Computed values

wurtzite AlN (space group P63mc), Ga on Al's site next to a vacancy of Al, charge -2, spin 1/2, about Cs symmetry, nucleus: N with 3 Al at 1.79 to 1.80 Å, 3.49 Å from the atom with the most spin by r2SCAN on HSE06 geometries (remark: rough, as it's sensitive to the k-mesh; in a test radical the isotropic part was over 25% off the all-electron value) -> isotropic ¹⁴N hfcc 1.69 MHz, ¹⁴N dipolar HFCC A_dip (A∥ = A_iso + 2A_dip) 1.60 MHz